Computed values

With DD-PBE0 on HSE06 geometries, we obtain for the Pt interstitial (Pt_{i}) in α-quartz SiO2 (charge +1, spin 1/2, about C2 symmetry, nucleus: Si with 4 O at 1.59 to 1.68 Å, 2.92 Å from the atom with the most spin, mean of 2 alike) (remark: the isotropic part lacks core polarization) a Si-29 contact hyperfine constant of 1.27 MHz and an anisotropic ²⁹Si hyperfine constant b (A∥ = a + 2b) of -0.49 MHz.
With HSE06+rVV10 on r²SCAN+rVV10 geometries, we obtain for one Na atom on a free-standing pristine SnS2 monolayer with the octahedral 1T structure (where it lands, in a periodic sheet of 48 atoms) (remark: the spin state depends on the k-mesh) an energy of the highest occupied state referenced to the atom-side vacuum level of -4.49 eV and a LUMO energy relative to the vacuum level on the atom's side of -4.21 eV.
Calculations on an O atom (bonded to 2 In and 1 Ga; 3.21 Å from the defect) at an O vacancy (charge +2; the missing O was bonded to 2 In and 1 Ga; nearest metals Ga at 2.0 Å, In at 2.4 Å, Zn at 2.8 Å, Ga at 2.8 Å and In at 2.8 Å) in low-density amorphous InGaZnO4 (4.75 g/cm³) with HSE06 on r²SCAN geometries (remark: such values missed their lab check; a learned potential made the glass; includes a lasting rearrangement of the glass) yield a ¹⁷O quadrupole coupling constant (C_Q) of 5.84 MHz.
With optB88-vdW//r²SCAN+rVV10, we obtain for the reaction Ru(tmm)(CO)3 → Ru(tmm)(CO)2* + CO (Ru(tmm)(CO)3 = tricarbonyl(trimethylenemethane)ruthenium) at a full inhibitor layer of butanal (bound by butanal → C4H8O*; 0.9 per nm²) on amorphous Si3N4 with 4.3 NH2 and 4.3 NH per nm² (1.16 nm² cell) (remark: not checked against measurements; its edge-sharing tetrahedra may be unusually reactive; one patch of a glass that a learned potential made; the slab has a lower form) an E(adsorbed products) − E(separated reactants) of -0.23 eV and an overall reaction energy, separated reactants to separated products of 0.21 eV.
Calculations on the reaction Al(C2H5)3* + ScCl3* → Al(C2H5)3Cl* + ScCl2* on Al/Sc-terminated Al3Sc(111) with r²SCAN+rVV10//rev-vdW-DF2 (remark: the same calculation in rev-vdW-DF2 missed its lab check; the saddle is only one stage's, and another may be higher; DFT didn't follow the whole path) yield a barrier height from the separately adsorbed reactants of 1.42 eV.
Calculations on gaseous WHF (name: fluorohydridotungsten) with r²SCAN-D4//ωB97X-D3(BJ) (remark: not checked against measurements) yield a vertical ionization potential of 8.55 eV, an IE_ad of 8.33 eV and a vertical EA of 0.92 eV.
Calculations on adsorbed CHCC on Mo(111) with rev-vdW-DF2 yield a net atoms-in-molecules (AIM) charge of the adsorbate of -1.74 e, a ΔWF on adsorption, 1.2 nm² per adsorbate of -0.07 eV and a top harmonic vibrational frequency of the adsorbed species of 3047 cm^-1.
Calculations on the reaction Zn(C2H5)(hfac)* → Zn(hfac)* + C2H5* on Ru(0001) (hfac: hexafluoroacetylacetonate) with rev-vdW-DF2 (remark: this method puts whole depositions too far uphill) yield a reaction energy E_rxn, non-interacting separate adsorbates of -0.36 eV.
With r²SCAN+rVV10, we obtain for a free-standing (-111) film of 2 cation layers cut from monoclinic (P21/c) HfO2 (in-plane lattice relaxed, with areas as cut, bare) (remark: not checked against measurements) an effective coordination number in cation layer 1 from the surface, averaged over both faces of 6.0.
With rev-vdW-DF2, we obtain for Mo/N-terminated β-Mo2N(001) with adsorbed Mo(HF)(NH) (remark: some starts fell apart, so it may be short-lived) a nearest-neighbor distance from adsorbate Mo to surface Mo of 2.39 angstrom, a shortest N-Mo distance (adsorbate N, surface Mo) of 2.13 angstrom, a Mo–F bond length in the adsorbate of 2.22 angstrom, a F–H bond length in the adsorbate of 1.03 angstrom, a Mo–N bond length in the adsorbate of 1.93 angstrom and a N–H bond length in the adsorbate of 1.02 angstrom.
With r²SCAN+rVV10, we obtain for the etch step (*Si)SiHF2 + H2O(g) → *SiH + SiHF2(OH)(g) (H2O breaking the last Si-Si back bond) on (111)-oriented silicon in which every top surface atom carries one H atom (1.15 nm² cell) a zero-point vibrational energy (ZPVE) correction to the barrier height from the adsorbed state of -0.06 eV, a transition-state ZPVE relative to that of the separated reactants of -0.01 eV, a zero-point vibrational energy (ZPVE) correction to the pre-reaction adsorption energy of 0.05 eV and a zero-point energy correction to the reaction energy from separated reactants to separated products of -0.01 eV.
Calculations on the reaction H(g) → H(surface) on initially bare NiAl(110), after adsorbing 26.0 H per nm² (0.92 nm² cell) with rev-vdW-DF2//r²SCAN+rVV10 (remark: r2SCAN+rVV10 missed its lab check; a rebuilt layer, which a real surface needn't reach) yield a mean energy of reaction for building up this coverage from zero of -2.39 eV.